DFT results

r²SCAN run on orthorhombic Y2ZnN (Cmcm, No. 63), same cell size and shape as In2ZnN finished: avg. NN distance r_NN = 2.429 angstrom, mean distance between the Y site and its first-shell neighbors = 2.423 angstrom
r²SCAN run on orthorhombic Pd4Ag5 (Immm, No. 71), (100) in-plane biaxial strain of +3%, no out-of-plane cell relaxation finished: avg. NN distance r_NN = 2.849 angstrom, shortest bond length from Ag to its first coordination sphere = 2.850 angstrom, maximum first-shell Ag–neighbour separation r_max = 2.999 angstrom
r²SCAN run on monoclinic Ga3AlN3As (Pm, No. 6), same cell size and shape as Ga3AlN3P finished: avg. NN distance r_NN = 1.990 angstrom, As-site bond length averaged over the 4 nearest neighbours = 2.283 angstrom
r²SCAN run on monoclinic Pt2Sn3 (P21/m, No. 11), (010) in-plane biaxial strain of +3%, no out-of-plane cell relaxation finished: avg. NN distance r_NN = 2.713 angstrom, shortest bond length from Pt to its first coordination sphere = 2.703 angstrom, maximum first-shell Pt–neighbour separation r_max = 3.561 angstrom
r²SCAN run on orthorhombic TiCo4Ga3 (Pmmm, No. 47), same cell size and shape as MnCo4Ga3 finished: avg. NN distance r_NN = 2.477 angstrom, Ti-site bond length averaged over the 8 nearest neighbours = 2.477 angstrom
HSE06 run on cubic RbBaP (F-43m, No. 216), same cell size and shape as KBaP finished: avg. NN distance r_NN = 3.304 angstrom, Rb-site bond length averaged over the 4 nearest neighbours = 3.304 angstrom
HSE06 run on tetragonal CsIn3 (I-4m2, No. 119), -1.5% strain along the [001] axis, no transverse cell relaxation finished: avg. NN distance r_NN = 3.168 angstrom, shortest bond length from Cs to its first coordination sphere = 3.964 angstrom, maximum first-shell Cs–neighbour separation r_max = 4.640 angstrom
PBEsol run on AgAu2Pb (Cmc21), on the lattice of AgAu2Sn finished: avg. NN distance r_NN = 2.817 angstrom, Pb-site bond length averaged over the 13 nearest neighbours = 3.086 angstrom
PBEsol run on Gd2Zn2In (P4/mbm), on the lattice of Gd2Cu2In finished: avg. NN distance r_NN = 2.752 angstrom, mean distance between the Zn site and its first-shell neighbors = 2.547 angstrom
r²SCAN run on rhombohedral SrSnTi2O6 (R3, No. 146), same cell size and shape as SrSnHf2O6 finished: avg. NN distance r_NN = 2.046 angstrom, Ti-site bond length averaged over the 6 nearest neighbours = 2.027 angstrom
r²SCAN run on tetragonal Sc5Sb4Se (I4/m, No. 87), +1.5% strain along the [100] axis, no transverse cell relaxation finished: avg. NN distance r_NN = 2.883 angstrom, shortest bond length from Sc to its first coordination sphere = 2.839 angstrom, maximum first-shell Sc–neighbour separation r_max = 2.972 angstrom
r²SCAN run on Au6InO8 (Fm-3m) (remark: doubtful: two programs disagree under PBEsol) finished: avg. NN distance r_NN = 2.117 angstrom, Au-site bond length averaged over the 4 nearest neighbours = 2.100 angstrom
PBEsol run on In2GaAs3 (C2/m), +2% biaxial strain in the (001) plane, other dimensions held finished: avg. NN distance r_NN = 2.665 angstrom, shortest bond length from Ga to its first coordination sphere = 2.719 angstrom, maximum first-shell Ga–neighbour separation r_max = 3.300 angstrom
r²SCAN run on MnNiV2O7 (C2), -4.5% uniaxial strain along [001], other dimensions held (remark: not the ground state) finished: avg. NN distance r_NN = 1.759 angstrom, shortest bond length from Ni to its first coordination sphere = 1.996 angstrom, maximum first-shell Ni–neighbour separation r_max = 2.046 angstrom
r²SCAN run on V3Co2 (C2/c), on the lattice of Mn3Co2 finished: avg. NN distance r_NN = 2.315 angstrom, V-site bond length averaged over the 12 nearest neighbours = 2.447 angstrom
r²SCAN run on rhombohedral AISe (R-3m, No. 166), -1% strain applied along the [11-20] axis (remark: doubtful: the cell may not be fully relaxed) finished: avg. NN distance r_NN = 2.797 angstrom, shortest bond length from In to its first coordination sphere = 2.776 angstrom, maximum first-shell In–neighbour separation r_max = 2.794 angstrom
r²SCAN run on rhombohedral CdGaAsSe (R3m, No. 160), same cell size and shape as CdGaSbSe finished: avg. NN distance r_NN = 2.595 angstrom, As-site bond length averaged over the 4 nearest neighbours = 2.636 angstrom
r²SCAN run on cubic MoMn3Se4 (P-43m, No. 215), same cell size and shape as MoMn3Te4 (remark: doubtful) finished: avg. NN distance r_NN = 2.560 angstrom, Se-site bond length averaged over the 4 nearest neighbours = 2.600 angstrom
r²SCAN run on orthorhombic Pb2GeS3 (Amm2, No. 38), same cell size and shape as Pb2SnS3 finished: avg. NN distance r_NN = 2.569 angstrom, mean distance between the Ge site and its first-shell neighbors = 2.318 angstrom
r2SCAN+D3(BJ) run on Sc2CF2 (R-3m), +2.25% shear strain between [11-20] and [0001] finished: avg. NN distance r_NN = 2.208 angstrom, shortest bond length from C to its first coordination sphere = 2.269 angstrom, maximum first-shell C–neighbour separation r_max = 2.271 angstrom
PBEsol run on monoclinic Nb8Co4SnSb3 (Cm, No. 8), same cell size and shape as Hf8Co4SnSb3 finished: avg. NN distance r_NN = 2.559 angstrom, mean distance between the Nb site and its first-shell neighbors = 2.572 angstrom
PBEsol run on rhombohedral La3CdO4 (R-3m, No. 166), lattice vectors taken from Cm3CdO4 finished: avg. NN distance r_NN = 2.451 angstrom, La-site bond length averaged over the 6 nearest neighbours = 2.451 angstrom
HSE06+D3 run on hexagonal arsenic(V) chloride (P63/mmc, No. 194), same cell size and shape as SbCl5 finished: avg. NN distance r_NN = 2.167 angstrom, As-site bond length averaged over the 5 nearest neighbours = 2.173 angstrom
r²SCAN run on trigonal Pd4CuIn5 (P3m1, No. 156), same cell size and shape as Ag4CuIn5 (remark: doubtful: a control may not isolate what it is meant to, or may not be quite as described) finished: avg. NN distance r_NN = 2.746 angstrom, Pd-site bond length averaged over the 12 nearest neighbours = 2.985 angstrom